Simulation summary

According to HSE06 hybrid DFT, the vacancy–F complex (V_Al–F_O) in α-Al2O3 (No. 167) (charge 0, spin 1, about C1 symmetry, nucleus: Al with 6 O at 1.84 to 2.00 Å, 1.87 Å from the atom with the most spin) has a quadrupole coupling eQVzz/h of ²⁷Al of -2.12 MHz, a field-gradient asymmetry η of 0.45, a net spin on the atom (in its Voronoi cell) of -0.004 electrons, a net s spin on the atom (in its PAW sphere) of -0.002 electrons and a net p spin on the atom (in its PAW sphere) of -0.004 electrons.
At the PBEsol on HSE06 geometries level, the N–H complex (N_i–H_i) in 2H-AlN (charge +1, spin 1/2, about C1 symmetry, nucleus: Al with 4 N at 1.84 to 1.88 Å, 1.86 Å from the atom with the most spin) shows a quadrupole coupling eQVzz/h of ²⁷Al of 7.04 MHz and a net spin on the atom (in its Voronoi cell) of 0.000 electrons.